Calculated properties

LAK on r2SCAN geometries gives an O atom (bonded to 2 In, 1 Ga and 1 Zn; 3.42 Å from the defect) at an O vacancy holding one H (charge -1; as H on metal; the missing O was bonded to 1 In, 1 Ga and 1 Zn; nearest metals In at 1.8 Å, Zn at 1.9 Å, Ga at 2.1 Å, In at 2.7 Å and In at 3.5 Å) in am-InGaZnO4 (remark: such values missed their lab check; a learned potential made the glass; it may ionize in a larger cell; metals trap two of the electrons, and in HSE06 such forms are almost never as stable as charge +1) a nuclear quadrupole coupling constant C_Q of ¹⁷O of 2.64 MHz.